DFT results

## reaction Ru(EtCp)(dmpd)* → Ru(EtCp)* + dmpd* on Ru(10-15), dmpd: 2,4-dimethylpentadienyl
rev-vdW-DF2 results
breaking Ru-C bond distance at the TS: 2.94 angstrom
transition-state imaginary-mode wavenumber with immobile slab atoms, sign dropped: 56 1/cm
ΔE_ZPE‡ for the forward reaction: 0.00 eV

## dissociation of Ru(CH3CH(CH2)CH3)F4* into RuF4* and CH3CH(CH2)CH3* on Al/Ru-terminated RuAl(110)
rev-vdW-DF2 results
breaking Ru-C bond distance at the TS: 2.82 angstrom
transition-state imaginary-mode wavenumber with immobile slab atoms, sign dropped: 134 1/cm
transition-state net Bader charge of the adsorbate: -2.08 e
ΔE_ZPE‡ for the forward reaction: -0.05 eV